First-principles data

NbNiPZr (P21/m, #11), neutral zirconium-site vacancy (V_Zr), 32-atom cell by r²SCAN+rVV10 -> mean density of states in a window of roughly ±0.4 eV centred on E_F 0.719 states/eV per atom
FeSc3Si3 (C2/m, #12), tantalum atom occupying a scandium lattice site (Ta_Sc) (10-fold site), 1 in 18 by MACE-MPA-0 (machine-learned potential) -> substitution energy E_sub 0.74 eV
N5Zr6 (C2/m, #12) by hybrid DFT (HSE06) (remark: doubtful: it includes the strain energy of another functional's geometry) -> formation energy -1.73 eV/atom
CoAuAgSn2 (P3m1), neutral Co vacancy, 30-atom cell, from the pure elements by MACE-MPA-0 (machine-learned potential) -> energy of formation -0.95 eV
Ag2BiIn5Ni2 (P3m1, #156), (11-20) surface, 4.5 Å film by DFT (PBEsol) -> workfunction 4.07 eV
AgGeSc (P-62m, #189), (10-10) surface, 13.8 Å film by PET-MAD-S 1.6 (machine-learned potential) -> surface energy 1.46 J/m2
Ti5Ru8Al3 (P2/m), neutral Ru vacancy (next to 6 Ru and 8 Ti), 32-atom cell by DFT (PBEsol) -> mean density of states in a window of roughly ±0.4 eV centred on E_F 0.518 states/eV per atom
CaGe6Mn4 (I-42m, #121) by DFT (r2SCAN) (remark: doubtful; without LO-TO splitting) -> maximum zone-center phonon frequency (no LO-TO splitting) 330 cm-1
AsP (P21/m, #11), germanium atom occupying an arsenic lattice site (Ge_As), 1 in 16 by rVV10 -> a 4.395 Å, b-axis length 3.498 Å, cell length c 6.102 Å, average bond length at the dopant site (3 nearest neighbors) 2.529 Å, relative change in mean atomic volume -0.701 %
ordered Sn0.2Ge0.8S0.4Se0.6 (R3m, #160), (11-20) surface, 3.9 Å film by MACE-MPA-0 (machine-learned potential) -> surface energy 0.10 J/m2
C16N8H48Br3Cl (P1, #1) by DFT (r2SCAN) -> volume 9.0 Å³/atom
CHfSiZr (P4/mmm, #123), (110) surface, 10.0 Å film by DFT (r2SCAN) -> surface energy 0.97 J/m2
Ca2MoO5 (C2, #5), (100) surface, 4.3 Å film by DFT (PBEsol) -> surface energy 1.31 J/m2
FeNi3 (P4/nmm, #129), (100) surface, 6.1 Å film by BLYP -> magnetic moment per atom 1.21 Bohr magnetons per atom
Nb2CrMn3Ru6 (C2/m) by BEEF-vdW (remark: doubtful: it includes the strain energy of another functional's geometry) -> energy relative to the composition-weighted average of NbMnRu2 and CrMnRu2 in their P4/mmm forms 11.43 meV/atom
Ba2Ge3Mg6 (P-62m, #189) by hybrid DFT (HSE06) -> mean density of states in a window of roughly ±0.4 eV centred on E_F 0.299 states/eV per atom